DFT results

crystal & case & method & remark & TS energy relative to separated reactants [eV] & reaction barrier from the adsorbed state [eV] \\
\hline
amorphous SiO2 with 4.1 OH/nm² & reaction MoF6 → MoF5* + F* at a full inhibitor layer of bis(dimethylamino)dimethylsilane (bound by SiMe2(NMe2)2 + H* → SiC4H12N* + C2H7N; 2.1 per nm²), 1.45 nm² cell & rev-vdW-DF2//r2SCAN+rVV10 & not checked against measurements; one patch of a glass that a learned potential made; the slab has a lower form & 1.37 & 1.97 \\